First-principles data

| formula | symmetry | theory | volume [Å³ per atom] |
|---|---|---|---|
| ordered In0.25Al0.75As0.75P0.25 | Amm2, #38 | DFT-PBEsol | 23.5 |